Calculated properties

We ran r²SCAN+rVV10 on Ni$_{\mathrm{Co}}$ (4-fold site) in FeCo$_{6}$P$_{4}$ in P$\bar{6}$m2 (1-in-18 replacement) (remark: not the ground state; doubtful: it includes the strain energy of another functional's geometry) and found that its substitution energy E$_{sub}$ is -0.03 eV.
When Nb$_{\mathrm{Ti}}$ in C15 TiCr$_{2}$ (1-in-8 replacement) is calculated with SevenNet-l3i5 (machine-learned potential), the substitution energy E$_{sub}$ is 0.36 eV.
We ran hybrid DFT (HSE06) on Mg$_{\mathrm{Hf}}$ in 1T-hafnium ditelluride in P$\bar{3}$m1 (1-in-9 replacement) (remark: doubtful: it includes the strain energy of another functional's geometry) and found that its substitution energy E$_{sub}$ is 2.06 eV.
We ran SevenNet-l3i5 (machine-learned potential) on As$_{\mathrm{Ge}}$ (9-fold site) in Sc$_{3}$Pd$_{2}$Ge$_{4}$ in C2/m (1-in-12 replacement) and found that its substitution energy E$_{sub}$ is -0.28 eV.
We ran PET-OMat-S (machine-learned potential) on Pb substituting for Ge (site 1 of 3) in Rh5Ge7 in I4mm (1 in 21) and found that its substitution energy E$_{sub}$ is 1.00 eV.
When Si$_{\mathrm{Ga}}$ in Ca$_{2}$IrGaO$_{6}$ in C2/m (1-in-4 replacement) is calculated with PET-OMat-S (machine-learned potential), the substitution energy E$_{sub}$ is -2.28 eV.
We ran AM05 on Hg$_{\mathrm{Ga}}$ in ScAuGa in P$\bar{6}$m2 (1-in-12 replacement) (remark: doubtful: it includes the strain energy of another functional's geometry) and found that its substitution energy E$_{sub}$ is 0.55 eV.
We ran DFT (PBEsol) on Br$_{\mathrm{O}}$ in rhombohedral lanthanum gallate (1-in-18 replacement) and found that its substitution energy E$_{sub}$ is 5.92 eV.